Computed values

crystal  space group  case  lab value  theory  remark  result
Ge9Si  Cm  neutral Ge vacancy (site 7 of 9), 30-atom cell, Si-rich  -  DFT (PBE)  doubtful: it includes the strain energy of another functional's geometry  formation energy 1.12 eV
orthorhombic RuB2  -  (100) face, 8.6 Å slab  -  MACE-MPA-0 (machine-learned potential)  -  surface energy 2.39 J/m2
ordered Ta0.5Nb0.5C  No. 123  -  -  DFT (PBEsol)  -  lattice constant a 3.142 Å; lattice constant c 4.442 Å; density 11.28 g/cm³; mean distance to the nearest neighbour 2.221 Å; shortest distance between two atoms 2.221 Å
LaCuGe  No. 194  (11-20) face, 6.4 Å slab  -  DFT (PBEsol)  -  density of states within about 0.2 eV of the Fermi level 0.857 states/eV per atom
tetragonal ZrO2  -  (100) face, 7.2 Å slab  bulk ZrO2 (tetragonal, P42/nmc): band gap = 5.8 eV  DFT (PBE)  -  calculated band gap 3.51 eV
Pb5SeTe4  C2/m  (100) surface, 13.2 Å film  -  DFT (PBE)  -  mean distance to the nearest neighbour 3.038 Å; distance between the film's outermost nuclei 12.08 Å; shortest distance between two atoms 2.850 Å
GeSi5P7N  No. 6  -  -  PET-OMat-S (machine-learned potential)  -  volume 21.3 Å³/atom
AuCuInSn  No. 156  -  -  DFT (PBEsol)  -  density 10.26 g/cm³; mean distance to the nearest neighbour 2.667 Å; mean distance from Sn to its 6 nearest neighbours 2.755 Å; mean distance from In to its 6 nearest neighbours 2.753 Å
ordered Zr0.5Ti0.5Si  No. 11  -  -  revPBE  -  density of states within about 0.2 eV of the Fermi level 0.288 states/eV per atom
SnGe3  R3m  -  -  RPBE  doubtful: it includes the strain energy of another functional's geometry  formation energy 0.07 eV/atom
BaCaTiNbO6  No. 99  -  -  DFT (PBE)  -  volume 13.0 Å³/atom
Si3H  -  point defect V_Si^0 (site 2 of 3) in a sheet, 32-atom simulation cell, H-rich chemical potentials  -  SevenNet-0 (machine-learned potential)  -  formation energy 2.19 eV
SnSb  No. 53  -  -  PET-OMAD-S (machine-learned potential)  -  formation energy 0.04 eV/atom
TlGaTeS  No. 160  2D sheet, 4-layer-thick film  -  PBEsol+D3(BJ)-ATM  -  cleavage energy 0.50 J/m2
Sc2O3  R-3c  (10-11) surface, 8.8 Å film  -  rigid-ion Morse (force field)  -  surface energy 2.12 J/m2
antifluorite Li2Te  Fm-3m  (111) surface, 14.9 Å film  -  HSE06@PBE  -  calculated band gap 3.37 eV
ordered In0.5Ga0.5S  No. 31  (100) face, 7.6 Å slab  -  LAK  doubtful: it includes the strain energy of another functional's geometry  surface energy 0.34 J/m2
SnGe4SeTe4  No. 8  point defect V_Ge^0 (site 4 of 4), 30-atom host supercell  -  rVV10  -  calculated widest gap near the Fermi level 0.793 eV; calculated gap between filled and empty levels 0.000 eV
Cu2Ga2S3Se  No. 5  -  -  PET-OMat-S (machine-learned potential)  -  formation energy -0.55 eV/atom
InP  -  (110)-oriented slab, approx. thickness 13 Å, As instead of the outermost P  -  HSE06@PBE  -  calculated band gap 1.45 eV
CdCl2  No. 166  2D sheet, 4-layer-thick film  -  PBE+D3(BJ)  -  mean distance to the nearest neighbour 2.656 Å; height between the outermost atoms 20.54 Å; mean spacing of the layers 5.875 Å
Ca16SCl31  R3m  -  -  PBE+D3(BJ)  -  lattice constant a 16.75 Å; lattice constant c 15.41 Å
Mn2Au5  No. 12  (100) face, 13.5 Å slab  -  DFT (PBEsol)  -  magnetic moment 1.22 μB/atom
AlIn3Ga2P2Sb4  C2  -  -  r²SCAN+rVV10  doubtful: it includes the strain energy of another functional's geometry  energy of mixing from In2GaPSb2 and Al2GaPSb2 in the I-4m2 structure -0.536 meV/atom
Mg2Zn2SSe3  No. 156  point defect Al_Zn (next to 4 Se), 25% Al-doped  -  DFT-LDA  doubtful  net spin moment of the cell 0.000 μB; largest spin moment on one atom 0.000 μB
TaSbNbAsO10  Amm2  -  -  DFT (PBE)  -  formation energy -1.86 eV/atom
ordered Zr0.5Ti0.5C  No. 59  (010) face, 9.0 Å slab  -  DFT (r2SCAN)  doubtful: it includes the strain energy of another functional's geometry  surface energy 1.61 J/m2
Ni4Al3In  Im-3m  Sn substituting for In, 1 in 4  -  DFT (PBEsol)  -  density of states within about 0.4 eV of the Fermi level 0.447 states/eV per atom
MoGeSi  No. 63  -  -  WC  doubtful  density of states within about 0.2 eV of the Fermi level 0.144 states/eV per atom
TaC  -  (110)-oriented slab, approx. thickness 8 Å, Zr instead of the outermost Ta  -  DFT (r2SCAN)  -  work function 3.08 eV
Zr4S5O3  No. 6  -  -  r²SCAN+D3(BJ)-ATM  -  formation energy -2.39 eV/atom
PbNbO3  No. 221  -  -  MACE-MPA-0 (machine-learned potential)  -  longitudinal speed of sound in a polycrystal 5.357 km/s; transverse speed of sound in a polycrystal 2.370 km/s; elastic Debye temperature 330.9 K